According to CHGNet 0.3.0 (machine-learned potential), the (001) surface of YCrO3 (Pnma) (5.2 Å film) (remark: not the ground state) has a γ_surf of 1.12 J m-2.
According to HSE03, a neutral vacancy on the Pd sublattice (v_Pd) (site 4 of 5) in Cr1 Pd14 V1 (P4/mmm) (32 atoms per supercell) has a density of electronic states g(E) within roughly 0.4 eV on either side of the Fermi level of 0.696 states/eV per atom, a degree of spin polarisation around EF of 37.23 % and a largest local magnetic moment (spin contribution) of 3.442 Bohr magnetons.
At the r2SCAN level, a (010)-oriented Ca5 S4 Se1 surface (C2/m) (4.0-Å-thick slab) shows a valence band maximum below the vacuum level of 5.11 eV.
According to BLYP, a neutral Ag-on-In antisite in Ag6InSb (Pmm2) (32-atom cell) has a density of electronic states g(E) within roughly 0.4 eV on either side of the Fermi level of 0.279 states/eV per atom.
According to MACE-MPA-0 (machine-learned potential), the (100) surface of Zn2AlNO2 (Cmc21) (4.7 Å film) has a γ_surf of 0.90 J m-2.
According to HSE06, Cs2 F7 Pa1 (C2/c) has a calculated direct band gap of 6.515 eV.
According to MGGAC, Hf3Zr2C4N (R-3m) has a density of electronic states g(E) within roughly 0.4 eV on either side of the Fermi level of 0.151 states/eV per atom.
At the HSE06 level, a (010)-oriented Cl3 F1 K2 V1 surface (Immm) (4.9-Å-thick slab) (remark: not the ground state) shows a largest local magnetic moment (spin contribution) of 2.413 Bohr magnetons.
At the r2SCAN level, As substituting for Se in Mg2CdZnSe4 (I-42m) (1 in 16) (remark: doubtful) shows a cell spin magnetic moment of 0.333 Bohr magnetons and a largest local magnetic moment (spin contribution) of 0.116 Bohr magnetons.
According to PBEsol, a (100) thin film of Ge1 Mn1 Ni4 (slab thickness of about 11 Å, indexed in the ordered cell, Ni atoms nearest the surface replaced with Pd) has a workfunction of 4.71 eV.
According to PET-OMat-S (machine-learned potential), the (001) surface of FeTi2O5 (Cmcm) (10.0 Å film) has a γ_surf of 0.97 J m-2.
According to PET-MAD-S 1.6 (machine-learned potential), Cd1 Hg1 Se4 Tl4 (P2/m) has a mean atomic volume of 30.9 Å³/atom.